Simulation summary

aqueous [Ge(C$_6$H$_4$O$_2$)(H$_2$O)] complex, trigonal pyramidal, singlet, ligand bound by 2 phenolic O; ligand, in any protonation state: catecholate by ωB97M-V/SMD//B3LYP-D4 with no outer waters → Wiberg bond order from Ge to the ligand's phenolic O 0.71, Wiberg bond order from Ge to water 0.32